First-principles data

Task: estimate the harmonic transition-state theory on rev-vdW-DF2 result for the loss of one I atom from adsorbed MoO$_2$I$_2$ to the Mo(110) surface, leaving MoO$_2$I* and I*, at a carbon precoverage of 8.9 atoms per nm² (1.12 nm² cell) (remark: this method missed its lab check on clean surfaces' barriers; the surface itself rearranges; the layer rearranges into a higher form than its reference, and a lower one may exist; it may split as it lands; the layer has a lower arrangement that the search missed; may include a further rebuilding of the surface).
Answer: log10 of the forward rate constant in s⁻¹ (200 °C) 9.8, log10 of the forward rate constant in s⁻¹ (300 °C) 10.2 and log10 of the forward rate constant in s⁻¹ (400 °C) 10.5

Q: What does harmonic transition-state theory on optB88-vdW//rev-vdW-DF2 give for the reaction Ru(tmm)(CO)3* → Ru(CH2C(CH)CH2)(CO)3* + H* on Ru(10-15) (tmm: trimethylenemethane) (remark: the same calculation in rev-vdW-DF2 missed its lab check on barriers; it probably has a faster way to split)?
A: The log10 of the forward rate constant in s⁻¹ (200 °C) is 6.2, the log10 of the forward rate constant in s⁻¹ (300 °C) is 7.5, the log10 of the forward rate constant in s⁻¹ (400 °C) is 8.5, the log10 of the backward rate constant in s⁻¹ (300 °C, per site at unit coverages) is 0.6 and the log10 of the reaction probability per collision from the gas (300 °C) is 0.0.